DFT results

## RbMgAgTe2 (space group I-4m2), -1% uniaxial strain along [001]
DFT-HSE06 results
computed direct band gap: 2.369 eV

## AgMgCuS2 (space group Pccm), at 1.5 GPa
DD-RSH-CAM results
computed direct band gap: 3.661 eV

## KAu2PSe4 (space group I222), at 3 GPa
DFT (LDA) results
computed direct band gap: 0.533 eV

## Al2GaB2P5 (space group Cm), +3% uniaxial strain along [010]
DFT-HSE06 results
computed direct band gap: 1.442 eV
energy relative to the unstrained structure: 8.141 meV per atom
uniaxial stress (+ tensile, − compressive): 5.150 GPa

## Na2SiSeO6 (space group R3), on the lattice of Na2SiTeO6
r2SCAN+D3(BJ) results
computed direct band gap: 3.127 eV

## Zn2GeO4 (space group I-42m)
DFT-HSE06 results
computed direct band gap: 4.005 eV
experiment: Zn2GeO4 (R-3): band gap 4.68 eV

## ScInGa2N4 (space group P3m1)
DD-PBE0 results
computed direct band gap: 2.301 eV

## Pb2CdSnTe4 (space group R-3m)
DFT-HSE06 results
computed direct band gap: 0.914 eV